1. (20-23) twin GB in MoP (WC prototype): LAK + Landauer transport (remark: the same calculation in r2SCAN missed its lab check on pure metals' clean boundaries) areal resistance 2.16 fΩ m², R̄ 60.0 %, area-normalized Landauer conductance 0.2783 ×10¹⁵ S/m²
2. the Σ31 (7-32)[11-2] symmetric tilt grain boundary in fcc Al: LAK + Landauer transport (remark: the same calculation in r2SCAN missed its lab check) areal resistance 0.312 fΩ m², R̄ 30.5 %, area-normalized Landauer conductance 0.9754 ×10¹⁵ S/m²
3. Cu/Cu via interface, fcc (111) on both sides, with 7.5 Si atoms/nm² at the interface, from the lower lead upward, close-packed rows aligned, the leads mutually twinned: r²SCAN + Landauer transport (remark: this method missed its lab check on sharp joins of pure metals; an idealized interface; a lower structure may exist) areal resistance 0.290 fΩ m², R̄ 24.4 %, area-normalized Landauer conductance 0.8432 ×10¹⁵ S/m²
4. fcc Cu(111)–I4/mmm Al4Ca(100) contact, stack order bottom → top, 26:3 coincidence-lattice match, strained by at most 2%, twist angle 8° between consecutive crystals' close-packed rows: r²SCAN + Landauer transport (remark: this method missed its lab check on sharp joins of pure metals; an idealized interface) areal resistance 2.42 fΩ m², 1 − T̄ for electrons incident from the lower Cu (T̄ = mean transmission probability) 78.2 %, mean reflection probability, electrons incident from upper Al4Ca 39.7 %, area-normalized Landauer conductance 0.2434 ×10¹⁵ S/m²
5. Ni-rich antiphase boundary formed on (1 0 0) between domains of CsCl-type NiAl displaced by 1/2[1 -1 1]: r²SCAN + Landauer transport (remark: this method missed its lab check on pure metals' clean boundaries) areal resistance 0.358 fΩ m², R̄ 26.0 %, area-normalized Landauer conductance 0.7269 ×10¹⁵ S/m²
6. Σ37 (743)[-111] symmetric tilt grain boundary in bcc W: LAK + Landauer transport (remark: the same calculation in r2SCAN missed its lab check; may depend on the cell's size) areal resistance 1.36 fΩ m², R̄ 49.7 %, area-normalized Landauer conductance 0.3668 ×10¹⁵ S/m²
7. (301)[010] symmetric tilt grain boundary in θ-CuAl2: PBEsol + Landauer transport (remark: the same calculation in r2SCAN missed its lab check on pure metals' clean boundaries; may include another fault beside the boundary) areal resistance 0.874 fΩ m², R̄ 46.1 %, area-normalized Landauer conductance 0.5271 ×10¹⁵ S/m²
8. (031) twinning boundary of C54 TiSi2, a-axis shortest, c-axis longest: PBEsol + Landauer transport (remark: the same calculation in r2SCAN missed its lab check on pure metals' clean boundaries) areal resistance 1.56 fΩ m², R̄ 48.8 %, area-normalized Landauer conductance 0.3125 ×10¹⁵ S/m²
9. fcc rhodium (111) junction with a 4-atomic-plane rock-salt TiN(001) liner, bottom/middle/top, surface cell ratio 16:11:16, ε_max = 1.6%, in-plane rotation of close-packed rows between adjacent crystals 4° (lower interface), 4° (upper interface), twin-related leads: r²SCAN + Landauer transport (remark: this method missed its lab check on sharp joins of pure metals; an idealized interface; it has moments that may be an artifact) areal resistance 2.54 fΩ m², R̄ 84.9 %, area-normalized Landauer conductance 0.3350 ×10¹⁵ S/m²
10. Σ5 (430)/(100)[001] asymmetric tilt grain boundary in fluorite CoSi2: r²SCAN + Landauer transport (remark: this method missed its lab check on pure metals' clean boundaries) areal resistance 2.50 fΩ m², mean electron reflection probability for incidence from the (430) grain 66.7 %, mean electron reflection probability for incidence from the (100) grain 66.3 %, area-normalized Landauer conductance 0.2663 ×10¹⁵ S/m²
11. Σ37 (610)[001] symmetric tilt grain boundary in fcc Ir: r²SCAN + Landauer transport (remark: this method missed its lab check; may not be converged) areal resistance 0.482 fΩ m², R̄ 49.5 %, area-normalized Landauer conductance 1.027 ×10¹⁵ S/m²
12. junction of two (111)-oriented face-centered cubic iridium crystals separated by 4 atomic planes of (110)-oriented body-centered cubic niobium, layers given from bottom to top, coincidence supercell of 6:5:6 surface cells, strain ≤ 0.8%, close-packed directions rotated by 19° then 19° from one crystal to the next, both leads in the same orientation: r²SCAN + Landauer transport (remark: this method missed its lab check on sharp joins of pure metals; an idealized interface) areal resistance 1.48 fΩ m², R̄ 73.7 %, area-normalized Landauer conductance 0.4990 ×10¹⁵ S/m²